Calculated properties

| Compound | System | Theory | Remark | W 4f7/2 XPS peak shift in binding energy, referenced to W with 6 bonded F neighbours in WF6 vapour [eV] |
|---|---|---|---|---|
| bare monoclinic HfO2(001) | W atom (bonded to 6 F, and to O of the surface) of intact adsorbed WF6, coverage 0.95 per nm² | HSE06 ΔSCF on r2SCAN+rVV10 geometries | not checked against measurements; the surface is metastable, as it has a lower form; at best metastable, as a reacted form is lower; a bond of the surface opens; less sure, as electrons probably drifted into a level that the hole pulls down; less sure for a transition metal in a compound | -2.59 |